formula  case  functional  remark  result
aqueous cleavage of the Si-O bond of Si(OH)2-O in the ring Si(OH)2O(SiH2O)4 (a cluster model of SiO2) by two HF  explicit solvation by 3 extra waters, 1 molar etchant in preassociated form, associative channel  r2SCAN-D4/SMD//B3LYP-D4  this method missed its lab check; in ωB97M-V/SMD it lies below a neighboring minimum, so is no barrier from that side; a structure keeps a stray imaginary mode  ΔG(separated reactants → Si-O cleavage TS3) at 25 °C 36.5 kJ/mol
the aqueous cleavage of the B-O bond of B(OH)F-OSi(OH)3 (a cluster model of borosilicate glass) by HF2⁻ with NH4⁺  3 further explicit waters, etchant at 1 mol/L, its parts already together, associative path  PBE0-D3(BJ)/SMD//B3LYP-D4  this method missed its lab check; no saddle was found, so a constrained structure stands in for it  ΔG(separated reactants → B-O cleavage TS3) at 25 °C 24.2 kJ/mol
reaction of HF with Zr(OH)<sub>3</sub>–OZr(OH)<sub>3</sub> (model compound for ZrO<sub>2</sub>) that cleaves the Zr–O linkage in aqueous solution  1 additional explicit water molecule(s), 1 M etchant, pathway starting with coordination of the new group to the metal  ωB97M-V/C-PCM//B3LYP-D4  this method missed its lab check; no saddle was found, so a constrained structure stands in for it; includes the metal's uptake of water; the metal may hold too few waters; forms with a further bridge, which can be much lower, were left out  ΔG(separated reactants → Zr-O cleavage TS3) at 25 °C -35.3 kJ/mol
Si–C bond cleavage in the SiC or SiCO cluster model Si(OH)<sub>3</sub>-CH<sub>2</sub>SiH<sub>3</sub> by HF in aqueous solution  reactants plus 6 explicit H2O, etchant conc. 1 M, dissociative mechanism  LC-ωPBE-D3(BJ)/SMD//B3LYP-D4  this method missed its lab check; no saddle was found, so a constrained structure stands in for it  Gibbs energy ΔG at 25 °C of the third TS referenced to the separated reactants (Si–F bond formation accompanied by 2 hydrogen transfers) 156.9 kJ/mol
oxidation of the Ge–Si bond in the SiGe cluster model GeH<sub>2</sub>F-SiH<sub>3</sub> by HO<sub>2</sub>⁻ in water  3 more waters included explicitly, 1 mol dm⁻³ etchant, oxidation proceeds stepwise  ωB97M-V/C-PCM//B3LYP-D4  this method missed its lab check; no saddle was found, so a constrained structure stands in for it  ΔG(separated reactants → Ge-Si cleavage TS3) at 25 °C -18.9 kJ/mol
Si–H bond-breaking reaction of the model silicon cluster SiH(SiH<sub>3</sub>)(OH)-H with OH⁻ in water  3 additional explicit water molecules, 1 M etchant, associative mechanism  DLPNO-CCSD(T)/CBS//B3LYP-D4 plus ωB97M-V/SMD solvation  this method missed its lab check; in ωB97M-V/SMD it lies below a neighboring minimum, so is no barrier from that side  G<sub>rel</sub> of the 3rd TS (H transfer, T = 25 °C, zero at separated reactants) 19.5 kJ/mol
the aqueous cleavage of the Ga-As bond of Ga(OH)2(H2O)-AsH2 (a cluster model of GaAs) by H3PO4  4 further explicit waters, etchant at 1 mol/L, a path on which the metal first binds the new group  ωB97M-V/SMD//B3LYP-D4  this method missed its lab check; includes the metal's uptake of water; the metal may hold too few waters  ΔG(separated reactants → Ga-As cleavage TS3) at 25 °C -4.3 kJ/mol
attack of aqueous F⁻, accompanied by NH<sub>4</sub>⁺, that breaks the Si–Si bond of the Si cluster model SiH<sub>2</sub>(OH)-SiH<sub>3</sub>  explicit solvation by 3 extra waters, 1 molar etchant in preassociated form, associative channel  ωB97M-V/SMD//B3LYP-D4  this method missed its lab check; in ωB97M-V/SMD it lies below a neighboring minimum, so is no barrier from that side  G<sub>rel</sub> of the 3rd TS (H transfer, T = 25 °C, zero at separated reactants) 41.0 kJ/mol
the aqueous cleavage of the Sn-O bond of Sn(OH)3-OSn(OH)3 (a cluster model of SnO2) by oxalic acid  3 further explicit waters, etchant at 1 mol/L, a path on which the metal first binds the new group  ωB97M-V/SMD//B3LYP-D4  this method missed its lab check; no saddle was found, so a constrained structure stands in for it; includes the metal's uptake of water; the metal may hold too few waters; forms with a further bridge, which can be much lower, were left out  ΔG(separated reactants → Sn-O cleavage TS3) at 25 °C -99.6 kJ/mol
aqueous cleavage of the Si-Si bond of Si(OH)3-SiH2CH3 (a cluster model of carbon-doped silicon) by F⁻  3 additional explicit water molecules, 1 M etchant, associative mechanism  DLPNO-CCSD(T)/CBS//B3LYP-D4 plus ωB97M-V/SMD solvation  this method missed its lab check; in ωB97M-V/SMD it lies below a neighboring minimum, so is no barrier from that side  G<sub>rel</sub> of the 3rd TS (H transfer, T = 25 °C, zero at separated reactants) 51.1 kJ/mol
the aqueous oxidation of the Zn-S bond of Zn(OH)(H2O)2-SH (a cluster model of ZnS) by Br2  3 further explicit waters, etchant at 1 mol/L, multistep oxidation  r2SCAN-D4/SMD//B3LYP-D4  this method missed its lab check; the vibrations don't confirm a saddle; includes the metal's uptake of water; the metal may hold too few waters  Gibbs free energy of TS3 (Zn-Br bond formation) relative to the separated reactants at 25 °C -137.6 kJ/mol
reaction of HBr with In(OH)<sub>2</sub>(H<sub>2</sub>O)–AsH<sub>2</sub> (model compound for InAs) that cleaves the In–As linkage in aqueous solution  reactants plus 3 explicit H2O, preformed etchant complex conc. 1 M, incoming group attaches to the metal first  ωB97M-V/SMD//B3LYP-D4  this method missed its lab check; in ωB97M-V/SMD it lies below a neighboring minimum, so is no barrier from that side; includes the metal's uptake of water; the metal may hold too few waters  ΔG(separated reactants → In-As cleavage TS3) at 25 °C -26.4 kJ/mol
reaction of HCl with In(OH)<sub>2</sub>(H<sub>2</sub>O)–SbH<sub>2</sub> (model compound for InSb) that cleaves the In–Sb linkage in aqueous solution  reactants plus 3 explicit H2O, preformed etchant complex conc. 1 M, incoming group attaches to the metal first  r2SCAN-D4/SMD//B3LYP-D4  this method missed its lab check; the vibrations don't confirm a saddle; includes the metal's uptake of water; the metal may hold too few waters  ΔG(separated reactants → In-Sb cleavage TS3) at 25 °C 8.9 kJ/mol
the aqueous cleavage of the Si-O bond of Si(OSi(OH)3)F2-OSi(OH)3 (a cluster model of SiO2) by water (helped by H3PO4)  3 further explicit waters, etchant at 1 mol/L, associative path  PBE0-D3(BJ)/SMD//B3LYP-D4  this method missed its lab check; in ωB97M-V/SMD it lies below a neighboring minimum, so is no barrier from that side  G<sub>rel</sub> of the 3rd TS (H transfer, T = 25 °C, zero at separated reactants) 29.0 kJ/mol
Si-O hydrolysis of SiF<sub>3</sub>-OAl(OH)<sub>2</sub>(H<sub>2</sub>O) (Al silicate cluster) aided by H<sub>3</sub>PO<sub>4</sub>(aq)  3 additional explicit water molecules, 1 M etchant, associative mechanism  ωB97M-V/C-PCM//B3LYP-D4  this method missed its lab check; in ωB97M-V/SMD it lies below a neighboring minimum, so is no barrier from that side; includes the metal's uptake of water; the metal may hold too few waters; forms with a further bridge, which can be much lower, were left out  G<sub>rel</sub> of the 3rd TS (H transfer, T = 25 °C, zero at separated reactants) -19.4 kJ/mol
MoO<sub>2</sub>(OH)-NHMoO<sub>2</sub>OH + H<sub>3</sub>PO<sub>4</sub> reaction in water (Mo–N cleavage, cluster model of an oxidized Mo nitride surface)  pathway with the entering group first bound to the metal, at 1 M etchant with 3 more explicit waters  LC-ωPBE-D3(BJ)/SMD//B3LYP-D4  this method missed its lab check; no saddle was found, so a constrained structure stands in for it; includes the metal's uptake of water; the metal may hold too few waters; forms with a further bridge, which can be much lower, were left out  ΔG(separated reactants → Mo-N cleavage TS3) at 25 °C -28.6 kJ/mol
acid hydrolysis of the Si–N bond in the silicon nitride cluster model SiF<sub>3</sub>-NHSiH<sub>3</sub> by H<sub>3</sub>O⁺ in aqueous solution  3 additional explicit water molecules, 1 M etchant, associative mechanism  PBE0-D3(BJ)/SMD//B3LYP-D4  this method missed its lab check; no saddle was found, so a constrained structure stands in for it  ΔG(separated reactants → Si-N cleavage TS3) at 25 °C 31.4 kJ/mol
Si-Si cleavage reaction between F⁻(aq) and the Si(SiH<sub>3</sub>)(OH)<sub>2</sub>-SiH<sub>3</sub> cluster model of silicon  4 additional explicit water molecules, 1 M etchant, associative mechanism  LC-ωPBE-D3(BJ)/SMD//B3LYP-D4  this method missed its lab check; in ωB97M-V/SMD it lies below a neighboring minimum, so is no barrier from that side  G<sub>rel</sub> of the 3rd TS (H transfer, T = 25 °C, zero at separated reactants) 39.2 kJ/mol
aqueous Si–N hydrolysis (cluster: Si(NH<sub>2</sub>)<sub>3</sub>-NHBH<sub>2</sub>, model for: SiBN, reagent: H2O, assisting species: H<sub>3</sub>PO<sub>4</sub>)  3 additional explicit water molecules, 1 M etchant, associative mechanism  PBE0-D3(BJ)/SMD//B3LYP-D4  this method missed its lab check; in ωB97M-V/SMD it lies below a neighboring minimum, so is no barrier from that side  G<sub>rel</sub> of the 3rd TS (H transfer, T = 25 °C, zero at separated reactants) -66.5 kJ/mol
aqueous oxidation of the Si(OH)-Si back bond at a corner site of an H-capped Si10 cluster modelling silicon (111), by H<sub>2</sub>O<sub>2</sub> with NH<sub>3</sub>  3 extra explicit H2O, preassociated etchant at 1 mol/L, multistep oxidation  LC-ωPBE-D3(BJ)/SMD//B3LYP-D4  this method missed its lab check; no saddle was found, so a constrained structure stands in for it  Gibbs energy of the third transition state relative to the separated reactants (Si-O forms, O-O breaks and H transfer, 25 °C) 80.9 kJ/mol
aqueous Si–O hydrolysis (cluster: Si(OSiH<sub>3</sub>)(OH)F-OSiH<sub>3</sub>, model for: SiO<sub>2</sub>, reagent: H2O, assisting species: H<sub>3</sub>PO<sub>4</sub>)  3 additional explicit water molecules, 1 M etchant, associative mechanism  LC-ωPBE-D3(BJ)/SMD//B3LYP-D4  this method missed its lab check  G<sub>rel</sub> of the 3rd TS (H transfer, T = 25 °C, zero at separated reactants) 49.8 kJ/mol
Ge-Si bond oxidation by H<sub>2</sub>O<sub>2</sub> + H<sub>3</sub>O⁺ (aqueous, Ge(SiH<sub>3</sub>)(OH)<sub>2</sub>-SiH<sub>3</sub> cluster as a model for SiGe)  3 extra explicit H2O, preassociated etchant at 1 mol/L, multistep oxidation  ωB97M-V/C-PCM//B3LYP-D4  this method missed its lab check  Gibbs energy of the third transition state relative to the separated reactants (2 Ge-O bonds form, O-O breaks and 2 H transfers, 25 °C) 38.6 kJ/mol
aqueous-phase hydrolysis of the Si-O linkage by water in the SiF<sub>3</sub>-OSi(OH)<sub>3</sub> cluster representing SiO<sub>2</sub>  A-type (associative) path, +1 explicit H2O, neat water  DLPNO-CCSD(T)/CBS//B3LYP-D4 plus ωB97M-V/SMD solvation  this method missed its lab check; the vibrations don't confirm a saddle  G<sub>rel</sub> of the 3rd TS (H transfer, T = 25 °C, zero at separated reactants) 62.9 kJ/mol
aqueous-phase Si–O bond cleavage by H2O, aided by H<sub>3</sub>PO<sub>4</sub>, in the SiO_xN_y model cluster Si(NH<sub>2</sub>)(OH)<sub>2</sub>-OSiH<sub>3</sub>  3 additional explicit water molecules, 1 M etchant, associative mechanism  ωB97M-V/C-PCM//B3LYP-D4  this method missed its lab check; no saddle was found, so a constrained structure stands in for it  free energy of the third transition state (Si-O bond breaking with hydrogen transfer) with respect to the isolated reactants at 25 °C 43.9 kJ/mol